compound, space group, method, result
LaMgOsO6, #149, r2SCAN, site moments (Os) 0.47 μB
Cr2CoP3, #6, r2SCAN, shear modulus 112 GPa; Young's modulus 260 GPa; Poisson ratio 0.16; density 5.72 g/cm³; hydrostatic bulk modulus 120 GPa; universal anisotropy index 0.49
TiMo3Ga2C2, P3m1, r2SCAN, volume 13.2 Å³/atom
RbAg2AuSe2, #58, r²SCAN+rVV10, field gradient Vzz (Se) -24.3 ×10²¹ V/m²; field gradient's asymmetry (Se) 0.90
Y4SnBi3, #221, r²SCAN+rVV10, bulk modulus 60 GPa
NbIrZn, #63, r2SCAN, reflectance (450 nm) 50 %; reflectance (550 nm) 49 %; reflectance (633 nm) 52 %; reflectance (650 nm) 52 %
HfRu2Zn, P4/mmm, r2SCAN, mean interband ε2 from 800 to 2500 nm 35
SrAgGe2, #11, r2SCAN, absorption of a small sphere in water (400 to 700 nm) 12 μm²/μm³; absorption of a small sphere in water (700 to 1350 nm) 6.1 μm²/μm³
Ba4AgTi3O12, Im-3m, r2SCAN, "electrons per atom (filled shells, Ag 4d) 8.9; band centre from the Fermi level (filled shells, Ag 4d) -4.99 eV; electrons per atom (filled shells, Ba 5p) 5.9; band centre from the Fermi level (filled shells, Ba 5p) -10.19 eV; electrons per atom (filled shells, Ti 3d) 2.0; band centre from the Fermi level (filled shells, Ti 3d) -2.96 eV"
TiV2Mn, Immm, r2SCAN, elastic constant (C11) 339 GPa; elastic constant (C12) 142 GPa; elastic constant (C13) 108 GPa; elastic constant (C22) 234 GPa; elastic constant (C23) 173 GPa; elastic constant (C33) 303 GPa
Ta2Co3, #43, r2SCAN, width of hyperbolic range 0.00 eV; mean interband ε2 from 800 to 2500 nm 60
Co2TaTe6, C2/m, r²SCAN+rVV10, net magnetic moment 0.00 μB/atom
Cu2CdSiTe2S2, Fmm2, r²SCAN shifted to the HSE06 gap, calculated onset above band gap 0.31 eV; onset of direct absorption at 10 per μm 2.73 eV; direct absorption at 589 nm 5.4 per μm; efficiency of an ideal solar cell 0.5 μm thick by direct absorption 24.5 %
NaBaB5O9, #14, r2SCAN, bulk over shear modulus 1.47; longitudinal sound speed 4.65 km/s; transverse sound speed 2.78 km/s; mean sound speed 3.08 km/s; Debye temperature 403 K; minimum lattice thermal conductivity 1.1 W/(m K)
SrBi4S7, #8, r²SCAN+rVV10, distance to the next valence band 0.41 eV
La2TeI2, #166, r²SCAN+rVV10, interband ε2 (0.5 eV) 7.3; interband ε2 (0.75 eV) 1.8; interband ε2 (1 eV) 1.7; interband ε2 (1.25 eV) 4.8; interband ε2 (1.5 eV) 7.3; interband ε2 (2 eV) 3.4
CdH2Se2O8, #14, r2SCAN, electron mass (at 6° from c) 0.48 m_e; electron mass (at 6° from the normal to the bc plane) 0.49 m_e; electron mass (along b) 0.56 m_e
CeHTe, P63/mmc, r2SCAN, nearest neighbours (Ce–H) 2.42 Å; nearest neighbours (Ce–Te) 3.27 Å
Y2Rh5Zn2Sb, #127, r2SCAN, nearest neighbours (Rh–Zn) 2.47 Å; nearest neighbours (Rh–Sb) 2.76 Å; nearest neighbours (Y–Zn) 2.76 Å
CuCoIrO6, #2, r²SCAN+U, net magnetic moment 0.00 μB/atom
Ca2Pt7GaP3, I-4m2, r2SCAN, interband ε2 (3 eV) 11; interband ε2 (5 eV) 7.0
W6PCl17, C2, r²SCAN+U+rVV10, gap slope with pressure 47.3 meV/GPa; calculated gap slope with log volume -0.78 eV; calculated least direct gap slope with log volume -0.77 eV; log moment slope with log volume 0.55; hydrostatic bulk modulus 16.5 GPa
TaNb2Tc3, #123, r2SCAN, absorption of a small sphere in water (400 to 700 nm) 7.4 μm²/μm³; absorption of a small sphere in water (700 to 1350 nm) 2.9 μm²/μm³
La2AuInSe5, #36, HSE06, calculated least direct gap 1.53 eV; calculated band gap with spin-orbit coupling 1.45 eV; calculated least direct gap with spin-orbit coupling 1.45 eV